| Formula | Space group | Case | Functional | Quadrupole coupling eQVzz/h of ²⁷Al [MHz] | Field-gradient asymmetry η | Net spin on the atom (in its Voronoi cell) [electrons] | Net d spin on the atom (in its PAW sphere) [electrons] |
|---|---|---|---|---|---|---|---|
| wurtzite AlN | P63mc | Ni on Al's site, charge -1, spin 1, about Cs symmetry, nucleus: Al with 4 N at 1.85 to 1.92 Å, 3.06 Å from the atom with the most spin | DFT-HSE06 | -4.72 | 0.73 | 0.002 | 0.001 |